HfZr2NbN4 (space group I-4m2), neutral Hf-on-Nb antisite, 32-atom cell by r2SCAN → density of states within about 0.4 eV of the Fermi level 0.358 states/eV per atom
stannite-type Cu2GeS4Zn, substitutional Re on the Zn site (ReZn), 1/5 substitution by MS0 (remark: doubtful: it includes the strain energy of another functional's geometry) → substitution energy 4.32 eV
Bi2Se2Te (space group R3m), sheet, 2 layers by rVV10 → electron effective mass 0.09 electron masses
MnNi4P3Y2 (space group P-4m2, no. 115), substitutional Re on the Mn site (ReMn), 1/4 substitution by PBEsol → density of states within about 0.4 eV of the Fermi level 0.603 states/eV per atom, spin polarisation near the Fermi level 9.83 %, net spin moment of the cell 10.84 μB, largest spin moment on one atom 3.074 μB
Al3As5B2 (space group R3m, no. 160), (11-20) face, 5.6 Å thick layer by HSE06 → computed band gap 0.68 eV
YSeF (space group P4/nmm), (101) surface, 10.1 Å film by EV93 → electron affinity 2.08 eV
Co3PtNi3 (space group P63/m), (0001) surface, 8.2 Å film by HSEsol (remark: doubtful: the run may have ended in a false, metastable or unconverged electronic or spin state) → work function 4.47 eV
Al2OTi6 (space group P-3m1, no. 164), (0001) face, 9.3 Å thick layer by GAM → work function 4.40 eV
infinite-layer CuO2Sr (space group P4/mmm, no. 123), substitutional Rh on the Sr site (RhSr), 1/8 substitution by HSE06 (remark: doubtful: it includes the strain energy of another functional's geometry) → substitution energy 5.76 eV
Sc3Ru2Cu (space group P4/mmm), (110) surface, 4.5 Å film by vdW-DF-C09 → work function 3.54 eV
AlGa4N2P3 (space group R3m, no. 160) by SCAN+rVV10 → computed band gap 0.00 eV
BaPt3As (space group Cmcm), (100) surface, 12.7 Å film by r2SCAN → density of states within about 0.2 eV of the Fermi level 0.326 states/eV per atom
pyrite-type GeN2, substitutional As on the N site (AsN), 12.5% As-doped by HSE06 → lattice constant a 4.911 Å, mean distance from the doped site to its nearest neighbour 1.826 Å, change in volume per atom 17.31 %
Y2CoNiB2N2 (space group P-4m2), Mn substituting for Co, 1 in 4 by PBEsol+DMFT → largest lasting moment of a d shell in the paramagnet 0.354 μB, largest instantaneous moment of a d shell 2.012 μB
CoTi2 (space group I4/mmm, no. 139), (101) face, 11.3 Å thick layer by PBEsol → magnetic moment 0.00 μB per atom
TaCo2Al (space group Fm-3m), Ga substituting for Co, 1 in 16 by SevenNet-l3i5 (machine-learned potential) → substitution energy 1.14 eV
BaFMnP (space group P4/nmm, no. 129), (100) face, 5.9 Å thick layer by PBEsol+DMFT → largest lasting moment of a d shell in the paramagnet 4.381 μB, largest instantaneous moment of a d shell 4.455 μB
BiTi3 (space group C2, no. 5) by MVS → density of states within about 0.4 eV of the Fermi level 0.907 states/eV per atom
NbMo2 (space group I4/mmm), (001) surface, 19.1 Å film by r2SCAN → surface energy 3.96 J/m²
ordered RbAlSe0.5S1.5 (space group P1, no. 1) by r2SCAN → onset of strong absorption (10 per μm) 4.779 eV, reflectance at 589 nm 11.25 %, refractive index at 589 nm 2.009, extinction coefficient at 589 nm 0.000, refractive index at 193 nm 2.602, extinction coefficient at 193 nm 1.220
ordered Cd0.25Hg0.75S0.25Te0.75 (space group Amm2, no. 38) by r2SCAN → formation energy -0.28 eV per atom
MoSb3W (space group Cm, no. 8) by r2SCAN → formation energy 0.15 eV per atom
Al8LaMn4 (space group C2/m, no. 12), substitutional Ge on the Al site (GeAl) (10-fold site), 1/16 substitution by PET-OMat-S (machine-learned potential) (remark: not the ground state) → substitution energy 0.14 eV
Pd2Ta (space group Immm, no. 71), (010) face, 5.8 Å thick layer by PBEsol → density of states within about 0.2 eV of the Fermi level 1.087 states/eV per atom
C3Nb2Ta (space group P4/nmm, no. 129) by SG4 → density of states within about 0.4 eV of the Fermi level 0.338 states/eV per atom
InGaAl2P2SbAs (space group Cm) by PET-OMat-S+D3(BJ) (machine-learned potential) → bulk modulus 64 GPa
Hg3SSeTe (space group Imm2), neutral Se-on-Te antisite, 30-atom cell, from the pure elements by r2SCAN → formation energy -0.17 eV
Pb6SSe2Te3 (space group P3m1), Sb substituting for Pb (site 1 of 6), 1 in 18 by LDA (remark: doubtful: it includes the strain energy of another functional's geometry) → substitution energy 1.34 eV
Ni3Rh2 (space group R-3m, no. 166), (10-11) face, 4.5 Å thick layer by HSE06 → density of states within about 0.2 eV of the Fermi level 0.432 states/eV per atom, spin polarisation near the Fermi level -49.57 %, largest spin moment on one atom 1.252 μB
InNb15 (space group Pm-3m, no. 221), neutral In on the Nb site (InNb) (site 2 of 4), indium-rich, 32 atoms/cell by MACE-MPA-0 (machine-learned potential) → formation energy 0.03 eV
LiLuC2O6 (space group R-3), Ti substituting for Lu, 1 in 4 by PBEsol+U (remark: doubtful: the run may have ended in a false, metastable or unconverged electronic or spin state) → computed widest gap near the Fermi level 2.403 eV, computed gap between filled and empty levels 0.000 eV
Ge4Ta3Zr2 (space group P21/c, no. 14), (010) face, 3.5 Å thick layer by HSE06 (remark: doubtful: it includes the strain energy of another functional's geometry) → surface energy 2.29 J/m²